## hydroxylated monoclinic ZrO$_{2}$ (001) surface with 7.5 bridging OH/nm², after uptake of 5.6 HF/nm², 1.07 nm² supercell
r2SCAN+rVV10 results
remark: a lower structure may exist; a rebuilt layer, which a real surface needn't reach; from a provisional projection
mean ICOHP for H-O pairs where the added H binds to 1 O: -9.26 eV
ICOBI-derived mean bond order of H–O bonds formed by added H having 1 O in the first coordination shell: 0.74